rev-vdW-DF2 predicts that WMo2ReS8 (#25) ([010] axis strained uniaxially by -2.4%) has a density of states within about 0.4 eV of the Fermi level of 0.244 states/eV per atom, an energy relative to the unstrained cell of 2.201 meV/atom and a uniaxial stress, positive in tension of -1.500 GPa.
r²SCAN gives TaReSi (Ima2) (+1% biaxial strain in the (100) plane) a density of states within about 0.4 eV of the Fermi level of 0.424 states/eV per atom, an energy relative to the unstrained cell of 3.477 meV/atom and a mean in-plane stress, positive in tension of 3.502 GPa.
GGA-PBEsol predicts that HfZr2N3 (#63) (-3% (001) biaxial strain) has a density of states within about 0.4 eV of the Fermi level of 0.287 states/eV per atom, an energy relative to the unstrained cell of 48.90 meV/atom and a mean in-plane stress, positive in tension of -24.09 GPa.
GGA-PBE predicts that Hg2NaAlAs2 (#72) (using the K2NaAlAs2 cell parameters) has a density of states within about 0.4 eV of the Fermi level of 0.374 states/eV per atom.